Simulation summary

With harmonic transition-state theory on rev-vdW-DF2, we obtain for bond scission in SiHI$_2$* yielding SiHI* + I* on Si-terminated TiSi(210) (axes chosen so that b < c < a) (remark: this method missed its lab check on barriers; a bond is so stretched that an adsorbate may be little more than its pieces; no saddle, as the path falls straight to the products) a 200 °C forward rate constant, log10(k/s⁻¹) of 12.0 and a 300 °C forward rate constant, log10(k/s⁻¹) of 12.1.

Calculations on F on P's site in zinc-blende AlP (F-43m) (neutral, F relaxed off the site, like an interstitial beside a vacancy) with r2SCAN + T-matrix (remark: not checked against measurements) yield a f$_{res}$,min from the phonon scattering phase shifts, sharp or broad resonance of 6.5 THz.